First-principles data

Within r²SCAN, Ni₃GeS₂Se₂ (No. 5) is found to have an a-axis lattice constant of 11.77 Å, a b-axis lattice constant of 5.221 Å and a c of 5.238 Å.